DFT results

compound; space group; case; measured; theory; remark; result
rhombohedral ordered Sn0.25Si0.75; R3m; +1.5% axial strain in the [11-20] direction; -; AM05; doubtful: so small a gap may close between the k-points; theoretical band gap E_g 0.0 eV
tetragonal BiF5; I4/m; -; -; PET-OMat-S+D3(BJ) (machine-learned potential); -; incompressibility 23 GPa
wurtzite GaN; P63mc; +1% biaxial strain in the (0001) plane; unstrained GaN (2H, P63mc): band gap = 3.44 eV (direct); GW (G0W0 from PBE); -; theoretical lowest direct band-gap energy E_dir 2.661 eV
trigonal AuBBrN; P3m1; -; -; rev-vdW-DF2; -; mean Fermi velocity ⟨v_F⟩ 1.994 10⁵ m/s
orthorhombic MoN8Nb7; Pmmm; -; -; PET-OMAD-S (machine-learned potential); -; volume per atom 10 Å3/atom
trigonal Al4SSeTe2; P3m1; -1.6% (0001) biaxial strain; -; PBE+D3(BJ); doubtful; one-third of the trace of the high-frequency dielectric tensor 7.742
Co2Pd2Mn; R3m; +2.4% biaxial strain in the (0001) plane; -; DFT-PBEsol; doubtful; "density of electronic states g(E) within roughly 0.2 eV on either side of the Fermi level 1.004 states/eV per atom; max. atomic spin moment m_s 3.396 μ_B; strain energy per atom 14.29 meV per atom"
high quartz (O2Si); -; +0.8% (0001) biaxial strain; -; DFT-PBEsol; -; minimum optical phonon frequency ω_min at the Γ point (imaginary modes negative) -49.16 cm^-1
cubic O3P2; Fd-3m; -; -; HSE06@PBE; -; theoretical band gap E_g 5.5 eV
rhombohedral O6Sb2Sn; R3; -; -; PBE+D3(BJ); without LO-TO splitting; highest Γ-point phonon frequency 682 cm^-1
MoW3Se8; -; sheet; -; DFT-PBE; -; theoretical lowest direct band-gap energy E_dir 1.486 eV
Li2TaPO6; R-3; -; -; DFT-PBE; -; "C13 137.0 GPa; C33 313.7 GPa; C44 149.9 GPa; ν (Hill average) 0.222; longitudinal sound speed in the polycrystalline material 7.725 km/s; shear sound speed (polycrystalline) 4.618 km/s"